{"compound": "SiC", "space_group": "P63mc", "system": "6H polytype, in shear on (10-10) along [-12-10], other stresses relaxed", "method": "r2SCAN", "d_min(Si–C) at peak stress (neighbor pairs of the unstrained lattice) [Å]": 1.81, "maximum Si–C bond length at peak stress (bonds as defined in the unstrained crystal) [Å]": 1.99}